Simulation summary

| compound | symmetry | method | result |
|---|---|---|---|
| Ag₆SbAsS₆ | R3, No. 146 | r2SCAN meta-GGA | elastic constant (C15) 0.1 GPa |
| CeEuAgTe₂Se | Cmcm, No. 63 | r2SCAN+rVV10 | electron density of states mass 1.0 m_e; effective density of conduction states at 300 K 2.7e+19 per cm³; distance to the next conduction band of its spin 0.01 eV; distance to the conduction bottom of the other spin 0.14 eV; hole density of states mass 35 m_e; effective density of valence states at 300 K 5.2e+21 per cm³ |